First-principles data

Rh_6 cluster on the hydroxylated (-111) surface of monoclinic HfO2 with 2.3 nm⁻² terminal OH and 2.3 nm⁻² bridging OH, lowest-energy geometry found, no chemical reaction with the support
functional: r2SCAN+rVV10
remark: this method missed its lab check; rests on an intact structure that is metastable against reacting with the surface
energy to split into adsorbed clusters of 4 and 2 atoms: 2.25 eV
energy to split into adsorbed clusters of 3 and 3 atoms: 2.88 eV

6-atom Fe cluster on β-Si3N4(10-10) with 4.5 NH2 and 4.5 NH per nm², lowest-energy geometry found, no chemical reaction with the support
functional: HSE06+D3(BJ)//r2SCAN+rVV10
remark: the same calculation in r2SCAN+rVV10 missed its lab check; rests on an intact structure that is metastable against reacting with the surface; the program warned about an electronic state
energy to split into adsorbed clusters of 4 and 2 atoms: 3.19 eV

6-atom Sb nanocluster on W(110) with O occupying threefold hollows in a (2×1) superstructure at 50% of a monolayer, lowest-energy geometry found, no chemical reaction with the support
functional: RPBE
remark: the same calculation in r2SCAN+rVV10 missed its lab check; a larger cell may hold a lower, longer shape; the flat form isn't level
energy to split into adsorbed clusters of 4 and 2 atoms: -0.27 eV

Sn_6 cluster on Ru(0001) fully covered with H occupying the fcc hollow sites, lowest-energy geometry found, no chemical reaction with the support
functional: PBEsol
remark: the same calculation in r2SCAN+rVV10 missed its lab check; a larger cell may hold a lower, longer shape; rests on an intact structure that is metastable against reacting with the surface
energy to split into adsorbed clusters of 4 and 2 atoms: -1.13 eV
energy to split into adsorbed clusters of 3 and 3 atoms: -1.05 eV